Calculated properties

[PBEsol] HfZrSnSiO8 (No. 47): longest center-to-vertex distance in the Zr coordination polyhedron = 2.122 Å
[r2SCAN] AlInMnNi (No. 123), biaxially strained by +3% in the (001) plane, cell otherwise fixed: mean density of states in a window of roughly ±0.2 eV centred on EF = 0.453 states/eV per atom, spin polarisation in the vicinity of the Fermi level = -9.87 %, max. atomic spin moment ms = 3.546 μB